Computed values

At the LDA level, HfNbS2Te2 in P3m1 shows a ΔEf of -1.01 eV/atom.